bare amorphous Al2O3, Br atom (bonded to Al of the surface) of reacted HBr (split into Br (on Al) and H (on O)), coverage 0.90 per nm² by r²SCAN ΔSCF on r²SCAN+rVV10 geometries (remark: not checked against measurements; one small patch, and a learned potential made the glass; other products may be lower) => core-level Br 3d5/2 binding-energy shift (relative to Br bonded to H in gaseous HBr) -2.74 eV, initial-state part of the Br 3d5/2 shift (relative to Br bonded to H in gaseous HBr) -1.21 eV, final-state (screening) part of the Br 3d5/2 shift (relative to Br bonded to H in gaseous HBr) -1.53 eV
α-cristobalite SiO2(101) with 4.9 Q³ silanols/nm², Br atom (in Br2Sb; bonded to Sb; one of 2 alike) of the adsorbed product of the step O-H* + SbBr3 → O-SbBr2* + HBr, surface coverage 0.61 nm⁻² by HSE06 ΔSCF on r²SCAN+rVV10 geometries (remark: not checked against measurements; the product may have lower forms; less sure, as electrons probably drifted into a level that the hole pulls down) => core-level Br 3d5/2 binding-energy shift (relative to Br bonded to Sb in gaseous SbBr3) -0.94 eV
gaseous dibromosilane (SiH2Br2), Br atom (bonded to Si; one of 2 alike), isolated-molecule calculation by all-electron r²SCAN ΔSCF on r²SCAN+rVV10 geometries => core-level Br 3d5/2 binding-energy shift (relative to Br bonded to H in gaseous HBr) -0.87 eV
bare Cu(111), Br atom (bonded to 3 Cu of the surface) of reacted SiH2Br2 (split into BrH2Si (on Cu) and Br (on Cu)), coverage 1.14 per nm² by r²SCAN ΔSCF on r²SCAN+rVV10 geometries (remark: not checked against measurements; other products may be lower) => core-level Br 3d5/2 binding-energy shift (relative to Br bonded to Si in gaseous SiH2Br2, after adding the adsorbate-free surface's work function) -2.88 eV, initial-state part of the Br 3d5/2 shift (relative to Br bonded to Si in gaseous SiH2Br2, after adding the adsorbate-free surface's work function) 0.25 eV, final-state (screening) part of the Br 3d5/2 shift (relative to Br bonded to Si in gaseous SiH2Br2, after adding the adsorbate-free surface's work function) -3.13 eV
O-precovered Ru(0001) (0.25 ML, hcp sites, 2×2), Br atom (bonded to Si) of intact adsorbed SiBr4, surface coverage 0.99 nm⁻² by r²SCAN ΔSCF on r²SCAN+rVV10 geometries (remark: not checked against measurements; at best metastable, as a reacted form is lower) => core-level Br 3d5/2 binding-energy shift (relative to Br bonded to Si in gaseous SiBr4, after adding the adsorbate-free surface's work function) -1.96 eV, initial-state part of the Br 3d5/2 shift (relative to Br bonded to Si in gaseous SiBr4, after adding the adsorbate-free surface's work function) 0.25 eV, final-state (screening) part of the Br 3d5/2 shift (relative to Br bonded to Si in gaseous SiBr4, after adding the adsorbate-free surface's work function) -2.21 eV
p(2×2) asymmetric-dimer reconstruction of clean Ge(100), Br atom (bonded to Ge of the surface; one of 2 alike) of reacted Br2 (split into 2 × Br (on Ge)), surface coverage 0.78 nm⁻² by PBEsol ΔSCF on r²SCAN+rVV10 geometries (remark: not checked against measurements; other products may be lower) => core-level Br 3d5/2 binding-energy shift (relative to Br bonded to Br in gaseous Br2) -4.10 eV
clean hexagonal La2O3(0001), Br atom (bonded to 2 La of the surface; accepting an H bond from O) of reacted HBr (split into Br (on La) and H (on O)), surface coverage 0.83 nm⁻² by r²SCAN ΔSCF on r²SCAN+rVV10 geometries (remark: not checked against measurements; other products may be lower; a little less sure, as it converged slowly) => core-level Br 3d5/2 binding-energy shift (relative to Br bonded to H in gaseous HBr) -4.49 eV, final-state (screening) part of the Br 3d5/2 shift (relative to Br bonded to H in gaseous HBr) -2.29 eV